Simulation summary

formula, case, functional, remark, "N···N distance in the TS, breaking bond [Å]", "imaginary frequency of the transition state (magnitude, rigid slab) [cm-1]", total net Bader charge of the adsorbed species in the TS geometry [e], ΔZPE‡ (forward) [eV]
the reaction N2O* → NO* + N* on Ru(0001) precovered with 4.9 C2H5 per nm², 1.02 nm² cell, rev-vdW-DF2, "the layer has a lower arrangement that the search missed; the layer rearranges into a higher form than its reference, and a lower one may exist; the search may have missed a lower arrangement of the layer", 1.70, 277, -1.29, -0.02
the reaction (CH3)2NNH2* → N(CH3)2* + NH2* on Ir(111) precovered with 1.9 (MeCp) per nm², 1.61 nm² cell, rev-vdW-DF2, -, 1.83, 344, 0.04, -0.06
"N-transfer step from adsorbed NHN to the Rh(100) surface, NHN* → NH* + N*", -, rev-vdW-DF2, -, 1.96, 473, -0.87, -0.07
the reaction (CH3)2NNH2* → N(CH3)2* + NH2* on Mo(110) precovered with 1.1 PhMe per nm², 1.75 nm² cell, rev-vdW-DF2, -, 1.81, 527, -0.26, -0.10